Q: What does PBEsol give for tetragonal CdCl4Cu [I-4, no. 82] (remark: doubtful)?
A: The me* is 3.35 mₑ.

Task: estimate the PBE+D3(BJ) result for chalcopyrite zinc germanium arsenide ((110) biaxial strain, ε = -1.5%).
Answer: me* 0.03 mₑ

Task: estimate the r²SCAN result for rhombohedral Al2InN5Y2 [R3m, no. 160].
Answer: me* 0.42 mₑ

Task: estimate the r²SCAN result for orthorhombic LaNaO6Zr2 [Cmmm, no. 65] (remark: doubtful).
Answer: me* 0.70 mₑ

Task: estimate the PBEsol result for triclinic Cs4H4O16SSe3 [P1, no. 1] (+4.5% shear, axes [100] and [010]).
Answer: me* 0.75 mₑ

Q: What does PBE give for Ta3N5 [Cmcm] (-3.6% biaxial strain in the (001) plane, other dimensions held)?
A: The me* is 0.35 mₑ.

Q: What does r²SCAN give for trigonal AgCl2Na [P-3m1, no. 164]?
A: The me* is 0.44 mₑ.

Task: estimate the vdW-DF result for cubic perovskite calcium titanate.
Answer: me* 0.59 mₑ

Task: estimate the PBE result for rhombohedral Al7As3P4 [R3m, no. 160].
Answer: me* 0.33 mₑ

Task: estimate the PBE result for tetragonal Ba2NbO6Y [P4/mmm, no. 123] (remark: doubtful: the gap is so narrow that the bands may be inverted).
Answer: me* 0.49 mₑ

Task: estimate the r²SCAN result for Lu2InGaO6 [P-6m2].
Answer: me* 0.35 mₑ

Task: estimate the PW91 result for monoclinic GeHf2O8Si [Pm, no. 6].
Answer: me* 0.47 mₑ

Q: What does PBEsol give for rhombohedral Li2NbO6Ta [R-3, no. 148] (ε_[11-20] = +0.5%, uniaxial) (remark: doubtful)?
A: The me* is 0.60 mₑ.

Q: What does r²SCAN give for ScTaO4 [P-4m2] (remark: doubtful)?
A: The me* is 0.72 mₑ.

Task: estimate the PW91 result for trigonal Al2InP2Sb [P3m1, no. 156].
Answer: me* 0.12 mₑ

Q: What does r²SCAN give for trigonal GeSi2 [P3m1, no. 156] (ε_[0001] = -1%, uniaxial)?
A: The me* is 0.27 mₑ.

Q: What does LDA give for monoclinic copper diphosphide [P21/c, no. 14] (ε_[010] = +0.8%, uniaxial)?
A: The me* is 0.63 mₑ.

Task: estimate the r²SCAN result for cubic AuCl6K2Y [Fm-3m, no. 225] (remark: doubtful).
Answer: me* 0.50 mₑ

Q: What does LDA give for trigonal As3Ga5InP3 [P3m1, no. 156] (remark: doubtful: the gap is so narrow that the bands may be inverted)?
A: The me* is 0.02 mₑ.

Task: estimate the PBE result for tetragonal HfO6Pb2Zr [P4/mmm, no. 123] (constrained to the Pb2HfTiO6 lattice).
Answer: me* 0.25 mₑ

Task: estimate the rSCAN result for rhombohedral Al2CaHfO6 [R32, no. 155].
Answer: me* 0.86 mₑ

Q: What does r²SCAN give for WO3 [Cmcm] (+1.2% uniaxial strain along [001])?
A: The me* is 0.36 mₑ.
In experiments on unstrained WO3 (P21/c), the electron mass is 0.9 m_e (298 K, approximate value).

Q: What does LDA give for orthorhombic Mo3Te8W [Pmm2, no. 25] (remark: doubtful)?
A: The me* is 0.44 mₑ.

Q: What does PBE+D3(BJ) give for Mg2SiO4 [P-3m1]?
A: The me* is 0.40 mₑ.

Q: What does LDA give for monoclinic CaCH2O3Cl [C2/m, no. 12] ((001) biaxial strain, ε = +1%) (remark: doubtful)?
A: The me* is 3.34 mₑ.

Task: estimate the PBE result for hexagonal Ca3SeTe2 [P-6m2, no. 187].
Answer: me* 0.51 mₑ

Task: estimate the PBEsol result for rhombohedral Be3CdS2Se2 [R3m, no. 160] (constrained to the Be3ZnS2Se2 lattice).
Answer: me* 0.37 mₑ

Q: What does r²SCAN give for orthorhombic tin dioxide [Pccn, no. 56]?
A: The me* is 0.22 mₑ.
When SnO2 (P42/mnm) is measured, the electron mass is 0.3 m_e (density-of-states).

Q: What does vdW-DF2 give for rock-salt barium selenide (0.5 GPa)?
A: The me* is 0.39 mₑ.

Q: What does PBEsol give for rhombohedral KLaO2 [R-3m, no. 166] ((10-10) biaxial strain, ε = +1.2%) (remark: doubtful)?
A: The me* is 0.80 mₑ.

Task: estimate the GLLB-SC result for AlB3N4 [Pmm2].
Answer: me* 0.84 mₑ

Q: What does r2SCAN+rVV10 give for orthorhombic BiO6Pb2Ta [Pmm2, no. 25]?
A: The me* is 0.55 mₑ.